evGW0@PBEsol gives InAl₃N₄ [P3m1, trigonal] (constrained to the GaAl₃N₄ lattice) a computed band gap of 3.17 eV.
HSE06 predicts that MoW₃ [Immm, orthorhombic] has a density of states within about 0.2 eV of the Fermi level of 0.345 states/eV per atom and a mean Fermi velocity of 8.596 10⁵ m/s.
PET-OMat-S (machine-learned potential) predicts that Cr₂WRh₉ [P3̄m1, trigonal] has a bulk modulus of 218 GPa.
AM05 gives NaGaTe2 [I-42d] a volume of 34.6 Å³/atom.
SCAN predicts that indium monobismuthide [F4̄3m, cubic] has a density of states within about 0.4 eV of the Fermi level of 0.129 states/eV per atom.
HSE06 predicts that Fr6H2BrCl3 [Cm] (+1.5% biaxial strain in the (100) plane) has a computed band gap of 3.55 eV.
PBEsol gives Ca₂HgSSe₂ [Cmc2₁, orthorhombic] a hole mass (harmonic mean over directions) of 0.895 m_e, a shear modulus (Hill average) of 10.40 GPa, a Young's modulus (Hill average) of 28.84 GPa, a Poisson's ratio (Hill average) of 0.387 and a longitudinal speed of sound in a polycrystal of 3.529 km/s.
WC predicts that L12 FePd₃ has a density of states within about 0.2 eV of the Fermi level of 0.868 states/eV per atom, a spin polarisation near the Fermi level of -50.16 % and a largest spin moment on one atom of 3.322 μB. When it is measured, the ordered moment is 3 μB (Cu3Au (L1_2) type, ordered, for Fe, extrapolated to 0 K, neutron diffraction and magnetization).
vdW-DF-cx gives InZn [I4₁/amd, tetragonal] a density of states within about 0.2 eV of the Fermi level of 0.339 states/eV per atom and a mean Fermi velocity of 15.78 10⁵ m/s.
LDA predicts that NbAuLi [Cmme, orthorhombic] has a density of states within about 0.2 eV of the Fermi level of 0.460 states/eV per atom.
HLE17 gives Cd₃Zn₅S₆Se₂ [P3m1, trigonal] a mean electron effective mass of 0.23 m_e.
r²SCAN predicts that Sr₂SeF₂ [I4/mmm, tetragonal] has a computed band gap of 3.58 eV.
HISS predicts that Sr₂Ga₃Al₅ [P4̄m2, tetragonal] has a density of states within about 0.2 eV of the Fermi level of 0.176 states/eV per atom.
LDA predicts that IrAg₇ [Fm3̄m, cubic] ((001) in-plane biaxial strain of +3%) has a volume of 15.8 Å³/atom.
N12-SX gives CsC₂O₂ [C2/m, monoclinic] (uniaxial strain ε = -1.2% along [010]) a computed band gap of 4.28 eV.
r²SCAN gives CdZn₅Te₆ [P4̄m2, tetragonal] a lowest optical phonon at the zone centre (negative if imaginary) of 32.52 cm⁻¹, a mean lattice thermal conductivity at 300 K of 7.806 W/(m K), a lattice thermal conductivity across the c axis at 300 K of 8.867 W/(m K), a lattice thermal conductivity along the c axis at 300 K of 5.684 W/(m K) and a mean lattice thermal conductivity at 300 K with a single isotope of each element of 8.019 W/(m K).
LDA gives YPd₇ [Fm3̄m, cubic] a density of states within about 0.2 eV of the Fermi level of 1.079 states/eV per atom.
PET-OMat-S (machine-learned potential) gives Ti3NbAl2C2 [P3m1] a lowest optical phonon at the zone centre (negative if imaginary) of 88.87 cm⁻¹.
r²SCAN+D3(BJ) gives RbKTl2S2 [Pm] a static dielectric constant of 9.4.
HSE06 gives KO₂Cl [Cmcm, orthorhombic] a computed band gap of 4.00 eV.
HSE06 predicts that Nb₄Mn [I4/m, tetragonal] (+3% biaxial (001) strain at constant perpendicular cell length) has a computed band gap of 0.00 eV.
AM05 gives In₂BP₃ [I4̄m2, tetragonal] ((001) in-plane biaxial strain of -1.2%) an energy relative to the unstrained cell of 2.383 meV/atom and a mean in-plane stress, positive in tension of -1.573 GPa.
PET-OMat-S (machine-learned potential) gives V₂Pt₃ [I4/mmm, tetragonal] a bulk modulus of 222 GPa.
WC predicts that SnGe₄C [I4̄m2, tetragonal] (at 1 GPa) has a volume of 20.3 Å³/atom.